Within r2SCAN+U, Pu3GaRb2O12 (No. 12) is found to have an electrons per atom (filled shells, Rb 4p) of 6.0, a band centre from the valence band top (filled shells, Rb 4p) of -9.70 eV, an electrons per atom (filled shells, Ga 4s) of 0.5, a band centre from the valence band top (filled shells, Ga 4s) of -7.38 eV, an electrons per atom (filled shells, Ga 4p) of 0.6 and a band centre from the valence band top (filled shells, Ga 4p) of -4.46 eV.

Within r2SCAN, SnMg4S6 (No. 9) is found to have a hole mass (along b) of 0.86 m_e, a hole mass (at 3° from c) of 1.5 m_e and a hole mass (at 3° from the normal to the bc plane) of 2.9 m_e.

Within r2SCAN, ZrMo2B4 (Immm) is found to have a resistivity times mean free path along worst axis of 10.9 ×10⁻¹⁶ Ω m².

CoCaF5 (No. 12) was studied in r2SCAN+U, where its elastic constant (C11) equals 46.5 GPa, its elastic constant (C12) equals 13.2 GPa, its elastic constant (C13) equals 41.8 GPa, its elastic constant (C22) equals 198 GPa, its elastic constant (C23) equals 32.2 GPa and its elastic constant (C33) equals 76.0 GPa.

Ga3Pd4MgY2 (No. 115) was studied in r2SCAN, where its absorption of a small sphere in water (400 to 700 nm) equals 28 μm²/μm³ and its absorption of a small sphere in water (700 to 1350 nm) equals 4.5 μm²/μm³.

CuMnSe2O8 (No. 12) was studied in r2SCAN+U, where its volume equals 12.9 Å³/atom.

MgAgTlCl4 (No. 11) was studied in r2SCAN+rVV10, where its electrons per atom (filled shells, Tl 6s) equals 2.0, its band centre from the valence band top (filled shells, Tl 6s) equals -3.33 eV, its electrons per atom (filled shells, Tl 6p) equals 0.7, its electrons per atom (filled shells, Ag 4d) equals 9.9, its band centre from the valence band top (filled shells, Ag 4d) equals -1.58 eV and its electrons per atom (filled shells, Cl 3p) equals 5.6.

Within r2SCAN, ZnRuNb6 (No. 200) is found to have a mean Bader basin volume (Nb) of 16.4 Å³, a mean Bader basin volume (Ru) of 21.2 Å³ and a mean Bader basin volume (Zn) of 16.5 Å³.

PdNiRb2Cl6 (No. 225) was studied in r2SCAN+U, where its nearest neighbours (Ni–Cl) equals 2.41 Å, its nearest neighbours (Pd–Cl) equals 2.52 Å and its nearest neighbours (Rb–Cl) equals 3.49 Å.

Mg4Pd2InAl (P-6m2) was studied in r2SCAN, where its absorption of a small sphere in water (400 to 700 nm) equals 18 μm²/μm³ and its absorption of a small sphere in water (700 to 1350 nm) equals 5.4 μm²/μm³.

Within r2SCAN, Ni3Zr2Si (No. 194) is found to have a permittivity at 633 nm (ε1) of 0.23 and a permittivity at 633 nm (ε2) of 28.

Within r2SCAN, La4AuIn3 (P4/mmm) is found to have a bulk modulus of 53 GPa.

Rb2KRuO4 (C2) was studied in r2SCAN shifted to the HSE06 gap, where its refractive index at 589 nm (along b) equals 1.86, its refractive index at 589 nm (at 7° from a) equals 1.99 and its refractive index at 589 nm (nearly perpendicular to the ab plane) equals 2.03.

Within r2SCAN, Ag4Ca4Ba3 (No. 71) is found to have an interband ε2 (3 eV) of 4.7 and an interband ε2 (5 eV) of 3.0.

CaCl2·H2O (No. 62) was studied in r2SCAN+rVV10, where its energy above hull equals 0.0 meV/atom, its cohesive energy equals 4.02 eV/atom and its density equals 2.39 g/cm³. In experiments on CaCl2(H2O)1 (phase not stated), the density is 2.24 g/cm³ (298 K).

Within r2SCAN+U shifted to the HSE06 gap, VCrO4 (No. 13) is found to have a refractive index at long wavelengths of 2.79, an electronic permittivity of 7.77, a refractive index at 589 nm of 3.18, a birefringence at long wavelengths of 0.247, a birefringence at 589 nm of 0.437 and an onset of direct absorption at 1 per μm of 2.37 eV.

AlPdRhSc (No. 216) was studied in r2SCAN, where its colour CIELAB (L*) equals 68, its colour CIELAB (a*) equals 13, its colour CIELAB (b*) equals -1 and its colour CIELAB (C*) equals 13.

Within r2SCAN+rVV10, Zn2NaRbSb2 (No. 164) is found to have a bulk modulus of 30 GPa.

Within r2SCAN+U, CoSrO2Br (No. 63) is found to have a net magnetic moment of 0.00 μB/atom.

Within r2SCAN, YCaSi4 (No. 71) is found to have a colour CIELAB (L*) of 83, a colour CIELAB (a*) of 2, a colour CIELAB (b*) of 10 and a colour CIELAB (C*) of 10.

Within r2SCAN, Al9Ni3Sc2 (No. 15) (remark: metallic, and in good metals electrons carry most of the heat) is found to have a bulk over shear modulus of 1.38, a longitudinal sound speed of 7.61 km/s, a transverse sound speed of 4.62 km/s, a mean sound speed of 5.10 km/s, a Debye temperature of 618 K and a minimum lattice thermal conductivity of 1.6 W/(m K).

Within r2SCAN, YMg3Au2 (Pmc21) is found to have an interband ε2 (3 eV) of 7.3 and an interband ε2 (5 eV) of 3.8.

Tl4TeIF (No. 11) was studied in r2SCAN+rVV10, where its mean Bader basin volume (Tl) equals 30.6 Å³, its mean Bader basin volume (Te) equals 41.2 Å³, its mean Bader basin volume (I) equals 46.6 Å³ and its mean Bader basin volume (F) equals 14.3 Å³.

NbTaRb2O6 (No. 225) was studied in HSE06, where its computed band gap equals 3.05 eV.